Calculated properties

Within r2SCAN+U, LiCoP3O9 (P212121) is found to have a mean Bader basin volume (Li) of 3.0 Å³, a mean Bader basin volume (Co) of 9.1 Å³, a mean Bader basin volume (P) of 2.8 Å³ and a mean Bader basin volume (O) of 14.9 Å³. Within DFT (r2SCAN), Ca8Rh2Ir (Cm) is found to have a mean Bader basin volume (Ca) of 19.0 Å³, a mean Bader basin volume (Rh) of 56.6 Å³ and a mean Bader basin volume (Ir) of 53.0 Å³. Within DFT (r2SCAN), LiCu2AsSe4 (I-42m) is found to have a mean Bader basin volume (Li) of 3.9 Å³, a mean Bader basin volume (Cu) of 15.3 Å³, a mean Bader basin volume (As) of 19.0 Å³ and a mean Bader basin volume (Se) of 31.0 Å³. Within r2SCAN+rVV10, orthorhombic thallium scandium chloride (Tl<sub>2</sub>ScCl<sub>5</sub>) (No. 63) is found to have a mean Bader basin volume (Tl) of 32.9 Å³, a mean Bader basin volume (Sc) of 9.8 Å³ and a mean Bader basin volume (Cl) of 31.7 Å³. Within DFT (r2SCAN), orthorhombic intermetallic La<sub>2</sub>Pt<sub>9</sub>In (No. 65) is found to have a mean Bader basin volume (La) of 20.4 Å³, a mean Bader basin volume (Pt) of 19.2 Å³ and a mean Bader basin volume (In) of 15.9 Å³. Within DFT (r2SCAN), tetragonal intermetallic TaPd<sub>6</sub>Cu (No. 123) is found to have a mean Bader basin volume (Ta) of 12.5 Å³, a mean Bader basin volume (Pd) of 15.6 Å³ and a mean Bader basin volume (Cu) of 11.9 Å³. Within DFT (r2SCAN), Tb2Ni5C3 (P4/mbm) is found to have a mean Bader basin volume (Tb) of 15.8 Å³, a mean Bader basin volume (Ni) of 13.3 Å³ and a mean Bader basin volume (C) of 9.7 Å³. Within DFT (r2SCAN), monoclinic SrNbSi<sub>2</sub>O<sub>7</sub> (No. 5) is found to have a mean Bader basin volume (Sr) of 16.3 Å³, a mean Bader basin volume (Nb) of 10.9 Å³, a mean Bader basin volume (Si) of 2.8 Å³ and a mean Bader basin volume (O) of 15.1 Å³. Within DFT (r2SCAN), tetragonal intermetallic CrRh<sub>2</sub>Pt (No. 119) is found to have a mean Bader basin volume (Cr) of 9.6 Å³, a mean Bader basin volume (Rh) of 14.7 Å³ and a mean Bader basin volume (Pt) of 17.1 Å³. Within DFT (r2SCAN), Y2Sc3Si4 (Pnma) is found to have a mean Bader basin volume (Y) of 16.5 Å³, a mean Bader basin volume (Sc) of 11.8 Å³ and a mean Bader basin volume (Si) of 28.7 Å³. Within DFT (r2SCAN), Sr3Mg2Zn2 (Pbcm) is found to have a mean Bader basin volume (Sr) of 24.9 Å³, a mean Bader basin volume (Mg) of 22.3 Å³ and a mean Bader basin volume (Zn) of 50.5 Å³. hexagonal calcium nickel arsenide (Ca<sub>6</sub>NiAs<sub>2</sub>) (No. 189) was studied in r2SCAN+rVV10, where its mean Bader basin volume (Ca) equals 16.4 Å³, its mean Bader basin volume (Ni) equals 50.3 Å³ and its mean Bader basin volume (As) equals 43.6 Å³. Cr3RuRh2 (P4/mmm) was studied in DFT (r2SCAN), where its mean Bader basin volume (Cr) equals 10.4 Å³, its mean Bader basin volume (Ru) equals 16.6 Å³ and its mean Bader basin volume (Rh) equals 16.7 Å³. cubic actinium tin nitride (Ac<sub>3</sub>SnN) (No. 221) was studied in r2SCAN+rVV10, where its mean Bader basin volume (Ac) equals 28.7 Å³, its mean Bader basin volume (Sn) equals 47.4 Å³ and its mean Bader basin volume (N) equals 15.8 Å³. Within DFT (r2SCAN), tetragonal zirconium indium germanide (Zr<sub>4</sub>InGe) (No. 124) is found to have a mean Bader basin volume (Zr) of 19.9 Å³, a mean Bader basin volume (In) of 26.2 Å³ and a mean Bader basin volume (Ge) of 23.3 Å³. trigonal LiAc<sub>6</sub>Si<sub>2</sub>S<sub>14</sub> (No. 143) was studied in r2SCAN+rVV10, where its mean Bader basin volume (Li) equals 3.8 Å³, its mean Bader basin volume (Ac) equals 23.9 Å³, its mean Bader basin volume (Si) equals 5.5 Å³ and its mean Bader basin volume (S) equals 29.8 Å³.